PTeO5 (Pnma)
functional: r²SCAN
reflectivity for light of wavelength 450 nm: 8 %
reflectivity for light of wavelength 550 nm: 15 %
reflectivity for light of wavelength 633 nm: 33 %
reflectivity for light of wavelength 650 nm: 33 %

Mg₃Al₈ (C2/m, #12)
functional: r²SCAN
reflectivity for light of wavelength 450 nm: 88 %
reflectivity for light of wavelength 550 nm: 87 %
reflectivity for light of wavelength 633 nm: 85 %
reflectivity for light of wavelength 650 nm: 84 %

TmCuSn (P6₃/mmc, #194)
functional: r²SCAN
reflectivity for light of wavelength 450 nm: 35 %
reflectivity for light of wavelength 550 nm: 50 %
reflectivity for light of wavelength 633 nm: 63 %
reflectivity for light of wavelength 650 nm: 64 %

Sc₃Pd₃Zn₂ (P6₃/mcm, #193)
functional: r²SCAN
reflectivity for light of wavelength 450 nm: 42 %
reflectivity for light of wavelength 550 nm: 56 %
reflectivity for light of wavelength 633 nm: 63 %
reflectivity for light of wavelength 650 nm: 65 %

ScPtGaGe (C2/m, #12)
functional: r²SCAN
reflectivity for light of wavelength 450 nm: 52 %
reflectivity for light of wavelength 550 nm: 53 %
reflectivity for light of wavelength 633 nm: 53 %
reflectivity for light of wavelength 650 nm: 53 %

Cs2Zn3ScF12 (R-3m)
functional: r²SCAN
reflectivity for light of wavelength 450 nm: 2 %
reflectivity for light of wavelength 550 nm: 3 %
reflectivity for light of wavelength 633 nm: 3 %
reflectivity for light of wavelength 650 nm: 3 %

NaNi4P3 (P4/mmm)
functional: r²SCAN
reflectivity for light of wavelength 450 nm: 40 %
reflectivity for light of wavelength 550 nm: 39 %
reflectivity for light of wavelength 633 nm: 55 %
reflectivity for light of wavelength 650 nm: 58 %

Y₆Mg₂₃Au (Fm3̄m, #225)
functional: r²SCAN
reflectivity for light of wavelength 450 nm: 69 %
reflectivity for light of wavelength 550 nm: 68 %
reflectivity for light of wavelength 633 nm: 69 %
reflectivity for light of wavelength 650 nm: 67 %

PdAg₂Au (P4/mmm, #123)
functional: r²SCAN
reflectivity for light of wavelength 450 nm: 47 %
reflectivity for light of wavelength 550 nm: 59 %
reflectivity for light of wavelength 633 nm: 66 %
reflectivity for light of wavelength 650 nm: 66 %

HfIrSn (P6̄2m, #189)
functional: r²SCAN
reflectivity for light of wavelength 450 nm: 49 %
reflectivity for light of wavelength 550 nm: 49 %
reflectivity for light of wavelength 633 nm: 48 %
reflectivity for light of wavelength 650 nm: 47 %

La₃RuBi (P6₃/mmc, #194)
functional: r2SCAN+rVV10
reflectivity for light of wavelength 450 nm: 52 %
reflectivity for light of wavelength 550 nm: 51 %
reflectivity for light of wavelength 633 nm: 52 %
reflectivity for light of wavelength 650 nm: 52 %

YRh₄CuGa₂ (P4/mmm, #123)
functional: r²SCAN
reflectivity for light of wavelength 450 nm: 49 %
reflectivity for light of wavelength 550 nm: 55 %
reflectivity for light of wavelength 633 nm: 52 %
reflectivity for light of wavelength 650 nm: 52 %

Hf3Au4Al2 (C2/m)
functional: r²SCAN
reflectivity for light of wavelength 450 nm: 51 %
reflectivity for light of wavelength 550 nm: 55 %
reflectivity for light of wavelength 633 nm: 57 %
reflectivity for light of wavelength 650 nm: 56 %

Nb4ZnC2 (Cmcm)
functional: r²SCAN
reflectivity for light of wavelength 450 nm: 48 %
reflectivity for light of wavelength 550 nm: 49 %
reflectivity for light of wavelength 633 nm: 53 %
reflectivity for light of wavelength 650 nm: 53 %

CaMg₃Ag₂ (P6/mmm, #191)
functional: r²SCAN
reflectivity for light of wavelength 450 nm: 71 %
reflectivity for light of wavelength 550 nm: 76 %
reflectivity for light of wavelength 633 nm: 76 %
reflectivity for light of wavelength 650 nm: 77 %

YInTe₂ (R3̄m, #166)
functional: r2SCAN+rVV10
reflectivity for light of wavelength 450 nm: 48 %
reflectivity for light of wavelength 550 nm: 39 %
reflectivity for light of wavelength 633 nm: 36 %
reflectivity for light of wavelength 650 nm: 36 %

HfTaAs (Pnma, #62)
functional: r²SCAN
reflectivity for light of wavelength 450 nm: 50 %
reflectivity for light of wavelength 550 nm: 53 %
reflectivity for light of wavelength 633 nm: 53 %
reflectivity for light of wavelength 650 nm: 53 %

Ti₅FeRh₄ (P4/mmm, #123)
functional: r²SCAN
reflectivity for light of wavelength 450 nm: 49 %
reflectivity for light of wavelength 550 nm: 47 %
reflectivity for light of wavelength 633 nm: 52 %
reflectivity for light of wavelength 650 nm: 53 %

Cr₄RuRh (F4̄3m, #216)
functional: r²SCAN
reflectivity for light of wavelength 450 nm: 67 %
reflectivity for light of wavelength 550 nm: 68 %
reflectivity for light of wavelength 633 nm: 65 %
reflectivity for light of wavelength 650 nm: 65 %

Sn₄BiSbTe₂ (P2/m, #10)
functional: r2SCAN+rVV10
reflectivity for light of wavelength 450 nm: 81 %
reflectivity for light of wavelength 550 nm: 78 %
reflectivity for light of wavelength 633 nm: 73 %
reflectivity for light of wavelength 650 nm: 73 %

Y₅Rh₄Pd (P4/mmm, #123)
functional: r²SCAN
reflectivity for light of wavelength 450 nm: 35 %
reflectivity for light of wavelength 550 nm: 45 %
reflectivity for light of wavelength 633 nm: 56 %
reflectivity for light of wavelength 650 nm: 58 %

Mg₅Zn₂ (C2/c, #15)
functional: r²SCAN
reflectivity for light of wavelength 450 nm: 84 %
reflectivity for light of wavelength 550 nm: 84 %
reflectivity for light of wavelength 633 nm: 83 %
reflectivity for light of wavelength 650 nm: 83 %

Ca₂Ag₁₇ (R3̄m, #166)
functional: r²SCAN
reflectivity for light of wavelength 450 nm: 82 %
reflectivity for light of wavelength 550 nm: 88 %
reflectivity for light of wavelength 633 nm: 90 %
reflectivity for light of wavelength 650 nm: 90 %

NbNi₃Au₂ (Cmmm, #65)
functional: r²SCAN
reflectivity for light of wavelength 450 nm: 65 %
reflectivity for light of wavelength 550 nm: 62 %
reflectivity for light of wavelength 633 nm: 61 %
reflectivity for light of wavelength 650 nm: 61 %

CaNiCN (P4/nmm, #129)
functional: r²SCAN
reflectivity for light of wavelength 450 nm: 34 %
reflectivity for light of wavelength 550 nm: 34 %
reflectivity for light of wavelength 633 nm: 32 %
reflectivity for light of wavelength 650 nm: 34 %

Sr₃MgIn₂ (P4/mmm, #123)
functional: r²SCAN
reflectivity for light of wavelength 450 nm: 57 %
reflectivity for light of wavelength 550 nm: 62 %
reflectivity for light of wavelength 633 nm: 63 %
reflectivity for light of wavelength 650 nm: 62 %

LaAu9Bi2 (R-3m)
functional: r²SCAN
reflectivity for light of wavelength 450 nm: 55 %
reflectivity for light of wavelength 550 nm: 53 %
reflectivity for light of wavelength 633 nm: 54 %
reflectivity for light of wavelength 650 nm: 54 %

Sr4Zn2GaSi5 (P-6m2)
functional: r²SCAN
reflectivity for light of wavelength 450 nm: 40 %
reflectivity for light of wavelength 550 nm: 33 %
reflectivity for light of wavelength 633 nm: 35 %
reflectivity for light of wavelength 650 nm: 35 %

Sc8As4PS3 (R-3m)
functional: r²SCAN
reflectivity for light of wavelength 450 nm: 34 %
reflectivity for light of wavelength 550 nm: 33 %
reflectivity for light of wavelength 633 nm: 30 %
reflectivity for light of wavelength 650 nm: 30 %

YTe (P63/mmc)
functional: r2SCAN+rVV10
reflectivity for light of wavelength 450 nm: 17 %
reflectivity for light of wavelength 550 nm: 40 %
reflectivity for light of wavelength 633 nm: 59 %
reflectivity for light of wavelength 650 nm: 61 %

MgNbB4 (P6/mmm)
functional: r²SCAN
reflectivity for light of wavelength 450 nm: 41 %
reflectivity for light of wavelength 550 nm: 45 %
reflectivity for light of wavelength 633 nm: 52 %
reflectivity for light of wavelength 650 nm: 52 %

HfNi2Cu (Pmmn)
functional: r²SCAN
reflectivity for light of wavelength 450 nm: 52 %
reflectivity for light of wavelength 550 nm: 53 %
reflectivity for light of wavelength 633 nm: 56 %
reflectivity for light of wavelength 650 nm: 56 %